First-principles data

bare HfO2(001) (monoclinic, rearranged, 2.8 O replaced per nm², 2 Br added per O removed), 1.05 nm² slab cell; HSE06//r2SCAN+rVV10 (remark: a rebuilt layer, which a real surface needn't reach); ΔE_vac vs. the unmodified surface (referenced to the potential deep in the slab) 0.05 eV
(2×1)-reconstructed Si(100) with one H on every dimer atom after H→Br exchange of 5.1 per nm², 1.18 nm² slab cell; HSE06//r2SCAN+rVV10 (remark: r2SCAN+rVV10 missed its lab check on level shifts); ΔE_vac vs. the unmodified surface (referenced to the potential deep in the slab) 0.81 eV